Crystal, Symmetry, Case, Functional, Remark, Result
"unsaturated bond on a Si atom bonded to three O atoms, close to the interface of SiO2 on Si0.75Ge0.25(110) strained to match Si", -, "4.3 Å into the amorphous SiO2 from interface 2, total charge 0, reaction: Si• + NH3 → Si-NH2 + H", RPBE + transition-state theory with a kT/h prefactor, one path at one site in one model; the bonds that change differ from those named; an end point may not be fully relaxed; the products have a lower arrangement; not checked against measurements, "log10 of the backward rate constant in s⁻¹, including ZPE correction, at 125 °C 10.7; log10 of the backward rate constant in s⁻¹, including ZPE correction, at 400 °C 11.8"
InGaZnO4 in the amorphous phase, -, "Ga atom (with a share of the trapped electrons; neighbours O at 1.90, 1.95 and 2.03 Å; nearest metal Zn at 2.57 Å; 1.79 Å from the defect) at an O vacancy holding one H (charge -1; as H on metal; the missing O was bonded to 2 Ga and 1 Zn; nearest metals Zn at 1.6 Å, Ga at 1.8 Å, Ga at 1.9 Å, Zn at 3.2 Å and In at 3.3 Å)", HSE06 on r2SCAN geometries, "such values missed their lab check; a learned potential made the glass; it may ionize in a larger cell; metals trap two of the electrons, and in HSE06 such forms are almost never as stable as charge +1", C_Q (e²qQ/h) of ⁷¹Ga -28.6 MHz; quadrupolar asymmetry 0.52
CH2CH(ads) → CH2C(ads) + H(ads) on Si-terminated tetragonal MoSi2(112), -, -, harmonic transition-state theory on r2SCAN+rVV10//rev-vdW-DF2, the same calculation in rev-vdW-DF2 missed its lab check on barriers; the surface itself rearranges, "log10 of the rate constant of the forward reaction in s⁻¹ at 200 °C 1.8; log10 of the rate constant of the forward reaction in s⁻¹ at 300 °C 3.5; log10 of the rate constant of the forward reaction in s⁻¹ at 400 °C 4.7; log10(k_rev/s⁻¹) at 300 °C, per site at unit coverages 1.4"
monoclinic (P21/c) HfO2 with Er on 6.25% of the cation sites and compensating vacancies on 1.56% of the O sites, -, "clamped to the polar phase's (001) plane at 0% biaxial strain, in its own lowest orientation, one quasi-random Hf30Er2O63 cell", LDA, not checked against measurements, "min(apc, bpc, cpc) 4.991 Å; intermediate pseudo-cubic cell parameter 5.193 Å; maximum pseudocubic lattice parameter 5.233 Å"
Y-doped polar orthorhombic ZrO2 (Pca2₁) with Y on 6.25% of cation sites and charge-compensating vacancies on 1.56% of O sites, -, "(111) film at -1% biaxial strain, one quasi-random Zr30Y2O63 cell, uniform polarization reversal through the tetragonal structure", PBEsol, not checked against measurements, "polarization switching barrier 31.4 meV per formula unit; E_reversed − E_initial (dopants fixed in place) 14.1 meV per formula unit; c-axis spontaneous polarization, half the polarization change on switching 50.4 μC/cm2"
S atom at an interstitial site inside a suspended 2H-MoS2 monolayer, -, -, HSE06, the same atoms are lower as another defect; a charge is only barely stable; such values missed their lab check, (+2/+1) CTL above the VBM 0.09 eV; (+2/+1) CTL below the CBM 2.13 eV; (+2/+1) transition level referenced to vacuum -6.28 eV
adsorbate-free Al(111), -, "etch step XeF2(g) → F (on 1 Al) + XeF (on 1 Al) (XeF2 breaking its Xe-F bond), 1.10 nm² cell", rev-vdW-DF2//r2SCAN+rVV10, not checked against measurements, reaction energy from the separated reactants to the product -3.18 eV
NbC, "Fm-3m, no. 225", "vacancy-mediated Cu diffusion, on C's site, paired with a vacancy of C", PBEsol on r2SCAN geometries, not checked against measurements; the ideal crystal is unstable in this method, binding energy of the solute–vacancy pair (positive values mean binding) -0.05 eV